crystal & space group & functional & remark & formation energy referenced to the Pa-3 phases of PbS$_2$ and SnS$_2$ [meV atom⁻¹] \\
\hline
SnPbS4 & P21/c & OFR2 & doubtful: the cell and its end members may not have kept one structure & -1.428 \\